Calculated properties

compound	symmetry	system	method	remark	ionization potential [eV]
Al2SrTe4 (1 0 1) surface	P4/nbm	7.7 Å thick film	DFT-LDA	-	5.4
VCs3O2S2 (1 0 0) surface	Imm2	6.5 Å thick film	HSE06 hybrid DFT	-	4.5
ZnCd4SeTe4 (1 0 0) surface	I-4m2	4.5 Å thick film	r2SCAN meta-GGA	-	5.6
Mo3W2S6Se4	Cm	2D form, 2 ML	HSE06+D3(BJ)	-	5.6
AlCd2AgO4 (1 0 0) surface	I-42m	7.6 Å thick film	DFT (PBEsol)	-	6.8
SnCaO3	-	(110) slab, thickness t ≈ 12 Å (ordered-cell indices), Sr substitution at the outermost Ca sites	r2SCAN meta-GGA	doubtful: the cells may differ in a second way, such as a distortion that only some of them made, so their differences needn't come from the stated change	5.3
CoBaO3 (0 1 0) surface	Cmcm	9.6 Å thick film	r2SCAN meta-GGA	-	3.8
CsTl2NbTe4	I-42m	(100) surface, 12.3 Å film	DFT (PBEsol)	-	5.1
BiNa2Fr	-	(010) slab, slab thickness of about 8 Å, surface indexed in the ordered cell	HSE06 hybrid DFT	doubtful: this k-mesh is coarse for a metal	2.9
RbNaTeBr6	P312	(11-20) surface, 11.0 Å film	DFT (PBEsol)	-	6.0
ordered Mg0.75Zn0.25O (1 0 0) surface	P4/nmm	4.5 Å thick film	r2SCAN meta-GGA	-	4.1
Cd2MgSTe2 (0 1 0) surface	Cm	6.6 Å thick film	r2SCAN+D3(BJ)-ATM	-	5.9
Zn3CdSe2Te2 (11-20) surface	P3m1	10.5 Å thick film	DFT (PBEsol)	-	5.3
ZnCaBaP2 (1 0 0) surface	Cmc2_1	8.3 Å thick film	HSE06 hybrid DFT	-	3.8
ZnCdBeTe3 (11-20) surface	P3m1	4.3 Å thick film	HSE06 hybrid DFT	-	6.1
Zr2Sc2O7 (0 1 0) surface	C2/m	4.4 Å thick film	DFT (PBEsol)	-	6.0
HgIn6Te4 (1 1 0) surface	P-1	4.0 Å thick film	r2SCAN+SOC	-	4.8
BaN3Cl (0 1 0) surface	P2_1/m	4.4 Å thick film	HSE06 hybrid DFT	-	7.3
Ga3In2As2Sb3 (1 0 0) surface	Imm2	4.3 Å thick film	rev-vdW-DF2	-	4.7
TiMnO3 (1 0 0) surface	Pnma	10.6 Å thick film	r2SCAN meta-GGA	not the ground state	5.0
SrGeV2O8	C2/m	(100) surface, 4.2 Å film	HSEsol	-	7.5
CaWO4	I41/a	(101) surface, 14.2 Å film	DFT (PBEsol)	-	6.2
CaS2O6	-	Sc replacing Ca in a sheet, sublattice concentration 1/4	HISS	-	4.6
In4PSb3	R3m	(11-20) surface, 6.7 Å film	r2SCAN+D3(BJ)	-	5.0